Na2BiAuCl6 in R3, rhombohedral / r2SCAN / ρ: 4.10 g/cm3 / energy above the lowest-energy combination of other phases: 64 meV/atom / cohesive energy per atom: 2.87 eV per atom